First-principles data

aqueous-phase Ge–O bond cleavage by H2O in the Ge(OH)₃-OSi(OH)₃ model cluster for the oxide of SiGe, 3 additional explicit water molecules, pure water, associative pathway, not the lowest one found by r2SCAN-D4/SMD//B3LYP-D4 (remark: this method missed its lab check) → Gibbs energy barrier at 25 °C (largest rise from the reactants or any minimum reached first) 35.6 kJ/mol
SiH₂-Si + HF₂⁻ reaction in water (Si–Si cleavage, (100)-like edge of the H-capped Si10 cage), explicit solvation by 3 further H2O, 1 mol dm⁻³ etchant, by an associative mechanism by ωB97M-V/C-PCM//B3LYP-D4 (remark: this method missed its lab check; rough, as its top isn't a saddle; B3LYP-D4 and ωB97M-V disagree, so the saddle may be misplaced) → Gibbs energy barrier at 25 °C (largest rise from the reactants or any minimum reached first) 93.8 kJ/mol, log10 of the Eyring rate per bond in s⁻¹ (25 °C, 1 mol/L of etchant) -3.6
Si-O bond scission in Si(OSiH₃)₂(CH₃)-OSiH₃ (low-k SiCOH cluster model) by aqueous HF₂⁻ in the presence of NH₄⁺, associative mechanism, 3 additional explicit waters, preformed etchant complex at 1 mol/L by ωB97M-V/C-PCM//B3LYP-D4 (remark: this method missed its lab check) → Gibbs energy barrier at 25 °C (largest rise from the reactants or any minimum reached first) 73.1 kJ/mol, log10 of the Eyring rate per bond in s⁻¹ (25 °C, 1 mol/L of preassociated etchant) 0.0
the aqueous cleavage of the Si-N bond of SiF3-N(SiH3)2 (a cluster model of silicon nitride) by water (helped by H2SO4), 3 further explicit waters, etchant at 1 mol/L, its parts already together, associative path by LC-ωPBE-D3(BJ)/SMD//B3LYP-D4 (remark: this method missed its lab check; ωB97M-V's Si-N barriers are far below those from measured etch rates) → Gibbs energy barrier at 25 °C (largest rise from the reactants or any minimum reached first) 45.8 kJ/mol, log10 of the Eyring rate per bond in s⁻¹ (25 °C, 1 mol/L of preassociated etchant) 4.8
breaking of the Si-O bond in a cluster model of SiO₂, Si(OH)₃-OSiH₃, by aqueous H₂O₂ along a pathway that preserves the latter's O-O bond, explicit solvation by 3 further H2O, 1 mol dm⁻³ etchant, by an associative mechanism by r2SCAN-D4/SMD//B3LYP-D4 (remark: this method missed its lab check) → Gibbs energy barrier at 25 °C (largest rise from the reactants or any minimum reached first) 85.5 kJ/mol, log10 of the Eyring rate per bond in s⁻¹ (25 °C, 1 mol/L of etchant) -2.2
the aqueous cleavage of the Si-O bond of Si(CH3)(OH)2-OSiH3 (a cluster model of a low-k organosilicate) by two HF, 3 further explicit waters, etchant at 1 mol/L, its parts already together, associative path by ωB97M-V/C-PCM//B3LYP-D4 (remark: this method missed its lab check) → Gibbs energy barrier at 25 °C (largest rise from the reactants or any minimum reached first) 77.9 kJ/mol, log10 of the Eyring rate per bond in s⁻¹ (25 °C, 1 mol/L of preassociated etchant) -0.9
H₃PO₄-assisted hydrolysis of the Si–O bond in Si(OH)₃-OSn(OH)₃ (tin silicate cluster model) in aqueous solution, 1 M etchant, 3 more waters treated explicitly, associative channel, distinct from the lowest-lying path found by LC-ωPBE-D3(BJ)/SMD//B3LYP-D4 (remark: this method missed its lab check; the metal has fewer neighbors than in many solids, so may react far more easily than its film; the metal may hold too few waters; forms with a further bridge, which can be much lower, were left out) → Gibbs energy barrier at 25 °C (largest rise from the reactants or any minimum reached first) 55.9 kJ/mol
rupture of the Si–N linkage upon H₂PO₄⁻ attack on Si(NHSiH₃)₂(OH)–NHSiH₃ (a molecular model of silicon nitride) in aqueous media, extra explicit H2O: 3, etchant: 1 M, path: second alternative to the lowest found, mechanism: associative by r2SCAN-D4/SMD//B3LYP-D4 (remark: this method missed its lab check; ωB97M-V's Si-N barriers are far below those from measured etch rates) → Gibbs energy barrier at 25 °C (largest rise from the reactants or any minimum reached first) 59.5 kJ/mol
reaction of OH⁻ with the cyclic SiF₂O(SiH₂O) cluster in water (strained SiO₂ model, breaking the Si–O bond of SiF₂-O), explicit solvation by 3 further H2O, 1 mol dm⁻³ etchant, by an associative mechanism by LC-ωPBE-D3(BJ)/SMD//B3LYP-D4 (remark: this method missed its lab check; rough, as its top isn't a saddle) → Gibbs energy barrier at 25 °C (largest rise from the reactants or any minimum reached first) 38.5 kJ/mol, log10 of the Eyring rate per bond in s⁻¹ (25 °C, 1 mol/L of etchant) 6.0
the aqueous cleavage of the Si-N bond of Si(OH)3-NH2 (a cluster model of silicon nitride) by HF with acetic acid, 3 further explicit waters, etchant at 1 mol/L, its parts already together, associative path by ωB97M-V/SMD//B3LYP-D4 (remark: this method missed its lab check; ωB97M-V's Si-N barriers are far below those from measured etch rates) → Gibbs energy barrier at 25 °C (largest rise from the reactants or any minimum reached first) 13.6 kJ/mol, log10 of the Eyring rate per bond in s⁻¹ (25 °C, 1 mol/L of preassociated etchant) 10.4
rupture of the Si–N linkage upon NH₂O⁻ attack on Si(NH₂)₃–NHSiH₃ (a molecular model of silicon nitride) in aqueous media, explicit solvation by 3 further H2O, 1 mol dm⁻³ etchant, by an associative mechanism by r2SCAN-D4/SMD//B3LYP-D4 (remark: this method missed its lab check; ωB97M-V's Si-N barriers are far below those from measured etch rates) → Gibbs energy barrier at 25 °C (largest rise from the reactants or any minimum reached first) 56.7 kJ/mol, log10 of the Eyring rate per bond in s⁻¹ (25 °C, 1 mol/L of etchant) 2.9
the aqueous cleavage of the Ga-O bond of [Ga(OH)3-OSi(OH)3]⁻ (a cluster model of a silicate of Ga) by HCl, 3 further explicit waters, etchant at 1 mol/L, its parts already together, a path on which the metal first binds the new group by ωB97M-V/SMD//B3LYP-D4 (remark: this method missed its lab check; the metal has fewer neighbors than in many solids, so may react far more easily than its film; the metal may hold too few waters; ωB97M-V's barriers on metals are below measured ones; forms with a further bridge, which can be much lower, were left out) → Gibbs energy barrier at 25 °C (largest rise from the reactants or any minimum reached first) 43.8 kJ/mol, log10 of the Eyring rate per bond in s⁻¹ (25 °C, 1 mol/L of preassociated etchant) 5.1